Within HSE06-D3(BJ)//r2SCAN+rVV10, the reaction O-H* + CoCp2 → O-Co(C5H5)* + CpH (CoCp2 = bis(cyclopentadienyl)cobalt) at a full inhibitor layer of acetic acid (bound by AcOH + OH* → C2H3O2* + H2O; 3.4 per nm²) on amorphous SiO2 with 4.1 OH per nm² (1.45 nm² cell) (remark: not checked against measurements; an unconfirmed saddle; one patch of a glass that a learned potential made; the slab has a lower form) is found to have a TS energy relative to separated reactants of 1.26 eV, a reaction barrier from the adsorbed state of 1.91 eV and a shift of the transition-state energy by the inhibitor, inhibited less uninhibited surface, each at its best site of 1.13 eV.